Formula & Space group & System & Method & Remark & Result \\
\hline
ordered Hf$_{0.5}$Zr$_{0.5}$O$_2$ & Pc & Ga-for-Hf substitution next to a vacancy on the O sublattice, 2Hf+1Zr-coordinated O site (mean 2.11 Å), net spin polarization 0 μB in the +1 charge state and 1 μB in the 0 charge state, +1 state taken in its metastable configuration & HISS & one charge is never the lowest (negative U); such barriers missed their lab check, and real ones can be far lower & E$_b$,n (classical, CC diagram, q = +1 before capture) 0.07 eV; Marcus barrier for electron capture in charge state +1 0.01 eV \\
amorphous In-Ga-Zn oxide (In:Ga:Zn = 4:2:3) & - & In atom (bonded to 5 O; to 6 O without the defect; 2.18 Å from the defect) at an O vacancy with one H 3.5 Å away (charge -1; as H on metal; the missing O was bonded to 3 In and 1 Zn; the metals nearest to the vacant site are In at 1.9 Å, In at 2.2 Å, In at 2.2 Å, In at 2.4 Å and Zn at 2.9 Å) & DFT-r2SCAN & not checked against measurements; a learned potential made the glass; it may ionize in a larger cell; metals trap two of the electrons, and in HSE06 such forms are almost never as stable as charge +1; without the cell's charged background, about 0.2 eV higher per unit of positive charge; with the core hole its sign may differ & initial-state In 1s core-level binding energy shift relative to the In average in the defect-free film -0.24 eV; initial-state In 1s core-level binding energy shift relative to the same atom in the defect-free structure 0.31 eV \\
p(2×1)-O/Mo(110) (0.5 ML, threefold hollow) & - & Si atom (bonded to 3 H and N) of intact adsorbed SiH3(NMe2), adsorbate coverage of 0.89 per nm² & r2SCAN on r2SCAN+rVV10 geometries & at best metastable, as a reacted form is lower & Bader charge on Si in the ground state 2.68 e; Bader charge on Si in the core-hole state, including the charge of the hole 1.82 e; Bader electrons gained by the adsorbate upon core-hole creation (overestimates the charge transfer) 0.57 \\
c-Si & - & substitutional Ga next to an interstitial Cr atom, q = 0, S = 5/2, approximately C_3v symmetry & DD-PBE0 on HSE06 geometries & - & sum of Cr atomic spin populations 3.69 electrons; sum of Ga atomic spin populations 0.07 electrons; sum of Si atomic spin populations 1.24 electrons \\